- bare Ru(0001), surface Ru atom (bonded to 9 Ru, and to W of the adsorbate; 0.1 Å below the adsorbate-free surface's top heavy atom) beside intact adsorbed WCl5, coverage 0.99 per nm²: r²SCAN ΔSCF on r²SCAN+rVV10 geometries (remark: its lab check passed, but had no case like this; at best metastable, as a reacted form is lower) Ru 3d5/2 BE (vs. EF, one-point calibration to experiment) 279.71 eV, XPS chemical shift of Ru 3d5/2 from the substrate component -0.29 eV, Ru 3d5/2 initial-state shift vs. the substrate line -0.29 eV, Ru 3d5/2 XPS shift due to final-state effects, measured from the substrate's own peak 0.00 eV
- pristine RuAl(110), surface Ru atom (bonded to H, 6 Al and 4 Ru; 0.1 Å above the adsorbate-free surface's top heavy atom; one of 2 alike) beside reacted BuSH (split into C4H9S (on Ru) and H (on Ru)), coverage = 1.00/nm2: r²SCAN ΔSCF on r²SCAN+rVV10 geometries (remark: its lab check passed, but had no case like this; its calibration, in a metal, may not carry over; other products may be lower) Ru 3d5/2 BE (vs. EF, one-point calibration to experiment) 278.61 eV